Simulation summary

Task: estimate the r²SCAN result for zirconium in hexagonal close-packed cobalt at 400 K.
Answer: free energy of segregation to grain boundaries -0.568 eV, segregation energy at the deepest site -0.709 eV and volume added per dissolved atom 10.858 Å³

Q: What does r²SCAN give for the Ru(Co) alloy at 700 K?
A: The free energy of segregation to grain boundaries is -0.303 eV, the segregation energy at the deepest site is -0.580 eV and the volume added per dissolved atom is -2.318 Å³.